First-principles data

According to MACE-MPA-0 (machine-learned potential), ordered Ba0.5Sr0.25Ca0.25TiO3 (I4/mmm) (remark: doubtful: the cell and its end members may not have kept one structure) has an energy of mixing from BaSrTi2O6 and BaCaTi2O6 in the P4/mmm structure of -0.077 meV/atom.